Computed values

At the r²SCAN level, a Si dangling bond (backed by three O) near the interface of SiO2 on Si(001) under 1.5% biaxial tension (3.6 Å into the amorphous SiO2 from interface 2, total charge 0, reaction: Si• + H2 → Si-H + H) (remark: one path at one site in one model; the same calculation in HSE06 missed its lab check) shows an initial-state energy relative to the isolated neutral dangling bond and gas-phase H2 of -0.02 eV, a relative energy of the transition state (zero: separated neutral dangling bond and H2 gas molecule) of 0.45 eV, a ΔE_FS vs. DB⁰ + H2(g) of 0.38 eV and a reaction energy at infinite separation of reactants and products of 0.45 eV.
At the HISS level, a near-interface Ge dangling bond with three Ge back-bonds at GeO2/Ge(001) (0.9 Å into the Ge from interface 1, total charge 0, reaction: Ge• + H2 → Ge-H + H) (remark: one path at one site in one model; not checked against measurements) shows an initial-state energy relative to the isolated neutral dangling bond and gas-phase H2 of 0.11 eV, a relative energy of the transition state (zero: separated neutral dangling bond and H2 gas molecule) of 1.51 eV, a ΔE_FS vs. DB⁰ + H2(g) of 1.44 eV and a reaction energy at infinite separation of reactants and products of 1.37 eV.